DFT results

* fluorinated (001) surface of monoclinic HfO2 with a bridging F coverage of 7.6 nm⁻², F atom (bonded to C; one of 2 alike) of intact adsorbed CHF3, surface coverage 0.95 nm⁻²: HSE06 ΔSCF on r2SCAN+rVV10 geometries (remark: its lab check passed, but had no case like this; one of several forms of this termination; the surface is metastable, as it has a lower form) F 1s core-level binding energy (CLBE, from the surface's pre-adsorption vacuum level, aligned to one measured peak) 694.33 eV